| Compound | Symmetry | Case | Method | Result |
|---|---|---|---|---|
| (211) ZnCuMg surface | Imma | - | DFT (r2SCAN) | WF 4.1 eV |
| ZnHg2Te3 | Imm2 | - | r2SCAN+rVV10 | net spin moment 0.0 μ_B/atom |
| Cu16CdFe7Sn8Se32 | I-42m | - | Slack's formula on r2SCAN's elastic constants | lattice thermal conductivity at room temperature from the Slack model 0.5 W/(m K) |
| cubic Laves phase Co2Zr | - | neutral point defect V(Zr) | DFT (r2SCAN) | total magnetic moment change ΔM upon vacancy formation -0.04 Bohr magnetons |
| Zn2Pd3Mg3 | Immm | - | r2SCAN+rVV10 | net spin moment 0.0 μ_B/atom |
| Al4Ru | P-421c | - | DFT (r2SCAN) | volume 16 Å3/atom |
| Rb3GeTe3 | C2/c | (100) surface | r2SCAN+rVV10 | surface formation energy 0.3 J/m^2 |
| PdMg7Cu16Ge8Te32 | I-42m | - | r2SCAN+rVV10 | modulus of elasticity in shear 19 GPa; Young modulus 50 GPa |